Simulation summary

| formula | symmetry | system | functional | remark | result |
|---|---|---|---|---|---|
| Ag1 In2 Ni1 Pd1 | P3m1, no. 156 | (0001)-plane biaxial strain: -1.5% | MACE-MPA-0 (machine-learned potential) | - | elastic strain energy 4.675 meV per atom; average in-plane normal stress (+ tensile, − compressive) -2.705 GPa |
| S3 Se2 Sn4 Te3 | Pm, no. 6 | [010] axis strained uniaxially by -1.2% | optB86b-vdW | doubtful: it includes the strain energy of another functional's geometry | elastic strain energy 1.389 meV per atom |
| Ag1 Ge1 N4 Sc2 | P-6m2, no. 187 | applied [0001]–[11-20] shear of +0.75% | PBE | - | elastic strain energy 0.147 meV per atom; shear stress 0.476 GPa |
| Ir3 O8 Ta1 | Cmmm, no. 65 | -2.25% [001] uniaxial strain, lateral dimensions fixed | SevenNet-l3i5 (machine-learned potential) | - | elastic strain energy 8.041 meV per atom; uniaxial tensile stress (negative in compression) -10.16 GPa |
| As1 Bi1 K4 Zn1 | R3m, no. 160 | (10-10)-plane biaxial strain: +1% | r²SCAN | - | elastic strain energy 0.825 meV per atom; average in-plane normal stress (+ tensile, − compressive) 0.321 GPa |
| rutile MgF2 | P42/mnm | -1.2% biaxial strain in the (001) plane | PBEsol | - | elastic strain energy 1.853 meV per atom; average in-plane normal stress (+ tensile, − compressive) -2.261 GPa |
| Cu2PdSn | P21/m | -1% biaxial strain in the (001) plane | PET-OMAD-S (machine-learned potential) | - | elastic strain energy 1.166 meV per atom; average in-plane normal stress (+ tensile, − compressive) -1.147 GPa |
| rocksalt NaF | - | (001)-plane biaxial strain: +2% | r²SCAN | doubtful | elastic strain energy 2.846 meV per atom |